First-principles data

## standard-density a-SiO2 network prepared by the bond-switch technique, one Cl2 molecule, at one cell's bottleneck, in a ring of 8 Si and 8 O atoms, centred 2.08 Å from the nearest atom of the undisturbed glass, closest contact Cl to O 2.68 Å
transition-state theory on r2SCAN+rVV10 results
remark: not checked against measurements; the glass is a bond-switching model; uncertain by an order of magnitude or more; a real film may be far more permeable
log10 of the permeability in mol/(m s Pa) (that cell's, dilute gas, 200 °C): -33.0
log10 of the permeability in mol/(m s Pa) (that cell's, dilute gas, 400 °C): -27.9
log10 of the permeability in mol/(m s Pa) (that cell's, dilute gas, 900 °C): -22.6

## 0.25 ML O(hcp)/Ru(0001)-(2×2), C atom (in CH3Zn; bonded to 3 H and Zn) of reacted ZnMe2 (split into CH3Zn (on Ru) and CH3 (on Ru)), surface coverage 0.99 nm⁻²
RPBE ΔSCF on r2SCAN+rVV10 geometries results
remark: not checked against measurements; other products may be lower
core-level C 1s binding-energy shift (relative to C bonded to 3 H and Zn in gaseous ZnMe2, after adding the adsorbate-free surface's work function): -1.54 eV

## bare monoclinic HfO2(001), surface Hf atom (bonded to 4 O, and to 2 F of the adsorbate; 0.8 Å below the adsorbate-free surface's top heavy atom) beside intact adsorbed SiF4, coverage 0.95 per nm²
PBEsol ΔSCF on r2SCAN+rVV10 geometries results
remark: its lab check passed, but had no case like this; the surface is metastable, as it has a lower form; its calibration, in a metal, may not carry over; at best metastable, as a reacted form is lower; a bond of the surface opens; less sure for a transition metal in a compound
core-level Hf 4f7/2 binding energy (from the vacuum level of the adsorbate-free surface, calibrated to one measured line): 22.20 eV

## HfF4 (-111), reaction Hf* + 4 F* + 2 Al(CH3)3(g) → Hf vacancy + HfF2(CH3)2(g) + 2 AlF(CH3)2(g) at a top Hf atom (originally bonded to 6 F), 1.78 nm² slab cell
RPBE//r2SCAN+rVV10 results
remark: r2SCAN+rVV10 missed its lab check on which materials etch
overall reaction energy per atom removed: 1.59 eV

## O interstitial near the amorphous HfO2/monolayer WSe2 interface, 0.2 Å into the monolayer WSe2 from interface 1, bonded to 1 Hf + 1 Se at charge 0, bonded to 3 Hf at charge -2
r2SCAN+rVV10 results
remark: one site in one model; the defect moves or rebonds away from this site; its depth differs with its charge; the same calculation in HSE06 missed its lab check
effective correlation energy U (charge -1): -2.47 eV

## ordered GeSe0.75S0.25 (P-1), interstitial Mn atom, alloy with an ordered atomic arrangement
HSE results
distance from the Mn atom to its nearest neighbour, S (charge +2): 2.38 Å
distance from the Mn atom to its nearest neighbour, S (charge +1): 2.32 Å
distance from the Mn atom to its nearest neighbour, S (charge 0): 2.27 Å

## reaction Rh(MeCp)(chd)(g) + 12 HCOOH(g) → Rh(s) + C6H6(g) + 18 CO(g) + 21/2 H2(g) + 6 H2O(g), chd: 1,3-cyclohexadiene
CCSD(T) with measured sublimation enthalpies results
reaction enthalpy at 298 K: 9.66 eV

## HF adsorbed on (112)-oriented, Si-terminated tetragonal WSi2 after prior adsorption of 14.5 F atoms/nm², slab cell with a surface area of 1.24 nm²
r2SCAN+rVV10//rev-vdW-DF2 results
remark: the same calculation in rev-vdW-DF2 missed its lab check on clean surfaces; the surface itself rearranges; the layer rearranges into a lower form than its reference; the layer has a lower arrangement that the search missed; may include a further rebuilding of the surface
adsorption energy (negative if bound): -0.38 eV
change in adsorption energy from the clean surface (positive if weaker): -0.07 eV

## a bilayer of BiTeBr (Te-Bi-Br from the bottom) in AbC BaC stacking, sites lettered from the bottom, anions in capitals
DFT-LDA results
remark: not checked against measurements
energy relative to AbC AcB stacking: -7.82 meV per unit cell
interlayer spacing between the facing atomic planes: 2.873 Å
electrostatic potential step (vacuum above minus below): -1358.6 mV
interlayer shear mode of rigid layers: 14.5 cm-1
interlayer breathing mode of rigid layers: 24.4 cm-1

## surface-hydroxylated anatase TiO2(001) (4.7 OH_t/nm²), C atom (bonded to 3 H and In; one of 3 alike) of intact adsorbed InMe3, surface coverage 0.78 nm⁻²
HSE06 ΔSCF on r2SCAN+rVV10 geometries results
remark: its lab check passed, but had no case like this; the real surface's full reconstruction is left out
core-level C 1s binding energy (from the vacuum level of the adsorbate-free surface, calibrated to one measured line): 288.55 eV

## SiC (F-43m), P on C's site at the Si core of the Lomer edge dislocation, Burgers vector 1/2⟨110⟩, line along ⟨110⟩, glide plane (001), core structure: 5/7 ring, one defect per 12.3 Å of line
HSE06 on r2SCAN geometries results
remark: not checked against measurements; the crystal between the cell's cores is strongly sheared
most stable charge state (at the core, Fermi level at mid-gap): 1 e
most stable charge state (in the bulk, Fermi level at mid-gap): 1 e

## individual lead atom on otherwise adsorbate-free W2N(001) with a tetragonal β-Mo2N-type lattice
rev-vdW-DF2 results
remark: the same calculation in r2SCAN+rVV10 missed its lab check on metal adatoms; the surface is metastable, as it has a lower form
adsorption energy from the free atom (negative if bound): -4.197 eV

## elementary step SiH2I2* → SiHI2* + H* on TaSi2(10-12) (Si termination) with CH3O pre-adsorbed at 7.9 per nm², slab cell with a surface area of 1.53 nm²
harmonic transition-state theory on r2SCAN+rVV10//rev-vdW-DF2 results
remark: the same calculation in rev-vdW-DF2 missed its lab check on clean surfaces' barriers; the surface itself rearranges; the layer rearranges into a lower form than its reference; the layer has a lower arrangement that the search missed; counts from the reactant's rearranged layer; the top may be too high, as its layer is in a higher form than the reactant's; the search may have missed a lower arrangement of the layer; may include a further rebuilding of the surface
log10 of the backward rate constant in s⁻¹ (300 °C, per site at unit coverages): -2.0

## monoclinic (P21/c) Hf0.5Zr0.5O2 with La on 12.5% of the cation sites and Mo on 6.25% of the cation sites, stress-free, one quasi-random Hf13Zr13La4Mo2O64 cell
r²SCAN results
remark: not checked against measurements; the monoclinic phase is strongly distorted
energy relative to the polar Pca21 phase: -33.9 meV per formula unit

## reaction CH4* → CH3* + H* on Al-terminated γ-TiAl(110) precovered with 10.2 CH3 per nm², slab cell with a surface area of 1.37 nm²
r2SCAN+rVV10//rev-vdW-DF2 results
remark: the same calculation in rev-vdW-DF2 missed its lab check on clean surfaces' barriers; the layer has a lower arrangement that the search missed; the surface itself rearranges; counts from the reactant's rearranged layer; may include a further rebuilding of the surface; the slab's lower magnetic state isn't used
energy of the transition state relative to the gas-phase reactant: 2.08 eV
energy of the transition state less that on the clean surface, both relative to the gas: 0.67 eV

## gas-phase dissociation Co(acac)(C4H6)⁻ → Co(C4H6)⁻ + acac, acac: acetylacetonato, ligand: butadiene
ωB97M-V//ωB97X-D3(BJ) results
remark: not checked against measurements; a ground state's spin is unsure; spin-contaminated
dissociation energy at 0 K: 4.36 eV

## a shorted capacitor of wurtzite Al0.67Sc0.33N (0001) between Ti-ended TiN(111) electrodes, 8 cation planes thick, ordered alloy with zigzag chains of the rarer cation, rock-salt TiN strained to fit the film, abrupt single-domain model, polarized from bottom to top, with one N vacancy in the outermost layer at the bottom interface, one per 55 Å², neutral cell
PBEsol with a finer k-mesh on r2SCAN+rVV10 geometries results
remark: not checked against measurements; the electrode is strained by up to 5.6%
vacancy formation energy (relative to N2 at 0 K, uncorrected): 3.08 eV

## Si3N4(0001) (β phase, NH2: 6.0 nm⁻², NH: 6.0 nm⁻²), C atom (in C4H12N2Sb; bonded to 3 H and N; one of 4 alike) of the adsorbed product of the step N-H* + Sb(NMe2)3 → N-Sb(NMe2)2* + HNMe2, surface coverage 0.67 nm⁻²
r2SCAN ΔSCF on r2SCAN+rVV10 geometries results
remark: not checked against measurements; the product may have lower forms; less sure, as electrons probably drifted into a level that the hole pulls down
core-level C 1s binding-energy shift (relative to C bonded to 3 H and N in gaseous Sb(NMe2)3): -1.17 eV
final-state (screening) part of the C 1s shift (relative to C bonded to 3 H and N in gaseous Sb(NMe2)3): -0.88 eV

## diamond cubic Si (Fd-3m), Bi on Si's site next to Te on Si's site, charge 0, spin 1/2, about C3v symmetry, nucleus: Si with 4 Si at 2.34 to 2.36 Å, 5.74 Å from the atom with the most spin, mean of 3 alike
r2SCAN on HSE06 geometries results
remark: probably depends on the cell's size; the isotropic part lacks core polarization
isotropic ²⁹Si hyperfine coupling a: -20.8 MHz
axial ²⁹Si hyperfine coupling b (A∥ = a + 2b): -0.38 MHz

## bixbyite indium sesquioxide (Ia-3), As substitutional on O, spin-polarized, total moment 0 μB at charge state +3 and 1 μB at charge state +2, not the lowest-energy structure but a metastable one at charge state +3
HSE results
remark: it has rearranged away from the named sites; a lower electronic state was found; one charge is never the lowest (negative U); such values missed their lab check
relaxation energy (charge +3, from the geometry of charge +2): 2.25 eV

## antipolar orthorhombic (Pbca) Hf0.5Zr0.5O2 doped with 3.12 cat.% Sr, charge-compensated by oxygen vacancies on 1.56% of the O sites, film constrained in plane to the (111) net of the polar phase, biaxially strained by +3%, own lowest-energy orientation, alloy modeled by one Zr16Hf15SrO63 SQS
GGA-PBEsol results
remark: not checked against measurements
calculated band gap (counting any defect levels): 3.7 eV

## OH-terminated m-ZrO2(-111) (4.5 bridging OH nm⁻²), intact adsorbed BuSH, surface coverage 0.75 nm⁻²
r2SCAN on r2SCAN+rVV10 geometries results
remark: at best metastable, as a reacted form is lower; a bond of the surface opens
shift of the vacuum level by the adsorbate (relative to the adsorbate-free surface): -0.17 eV

## Mo (Im-3m), randomly placed Mn atoms on Mo sites, 12.0 per 100 lattice sites, begun with parallel moments, atoms at rest, averaged over directions
PBEsol + Kubo-Greenwood results
remark: functionals differ widely on it; from only two cells
residual resistivity of one spin channel alone (spin parallel to the starting moments): 80 μΩ cm
residual resistivity of one spin channel alone (spin antiparallel to the starting moments): 7.6 μΩ cm

## rocksalt magnesia, pair made of a Mg-site vacancy and a Sc substitutional on Mg, charge-state-specific ground-state geometry
HSE results
remark: not checked against measurements
relaxation volume (charge +1, Fermi level at the valence band top): 5.5 Å³
relaxation volume (charge +1, Fermi level at the conduction band bottom): 15.8 Å³